We ran LDA (VWN) on hexagonal MoReTe4 (#187) (at 4.5 GPa) and found that its calculated VBM–CBM gap is 0.00 eV. We ran DFT-PBE on rhombohedral TiNi (#166) (at 9 GPa) and found that its density of states within about 0.2 eV of the Fermi energy is 1.157 states/eV per atom and its Fermi-surface average of vF is 3.124 10⁵ m/s. We ran DFT-PBEsol on monoclinic ZrGe3Si2N8 (#5) (remark: doubtful) and found that its harmonic average of the effective mass of holes over crystal directions is 1.523 m0. When tetragonal ordered Ru2Sb0.5P0.5 (#99) (same cell size and shape as Ru4AsP) is calculated with rev-vdW-DF2, the density of states within about 0.2 eV of the Fermi energy is 0.860 states/eV per atom.